Simulation summary

| Crystal | Space group | System | Theory | Surface energy [J m⁻²] |
|---|---|---|---|---|
| CuRu2O6(11-21) | P321, No. 150 | - | r2SCAN | 1.2 |
| CdGa2SnAs4(102) | I-42m, No. 121 | - | r2SCAN+rVV10 | 0.7 |
| Ni2AuAl(221) | P4/mmm, No. 123 | spin-unpolarized | r2SCAN | 1.9 |
| LiSc3O4 | I4/mmm | (001) surface | r2SCAN+rVV10 | 1.3 |
| Y2NbCo2 | Immm | (011) surface | r2SCAN | 1.4 |
| MgZn2Se2S(100) | Cmc21, No. 36 | - | r2SCAN+rVV10 | 0.5 |
| Ag3BiTe4(40-1) | C2/m, No. 12 | - | r2SCAN+rVV10 | 0.4 |
| YZrRu2(212) | P4/mmm, No. 123 | - | PBEsol | 2.2 |
| Ta2MoOs(331) | Fm-3m, No. 225 | - | r2SCAN | 3.4 |
| C14 Nb2Ni3Si(20-23) | - | - | r2SCAN | 2.7 |
| Ca7Cu16MnS16(0001) | P-3m1, No. 164 | - | r2SCAN | 0.4 |
| Pd3CuGa | Cmmm | (100) surface | r2SCAN | 1.6 |